Simulation summary

r2SCAN+rVV10 run on BiTe2Tl (space group P-3m1) finished: ΔE_f = -0.3 eV per atom
DFT (PBE) run on NaTl-type InNa finished: magnetic moment = 0.0 Bohr magnetons per atom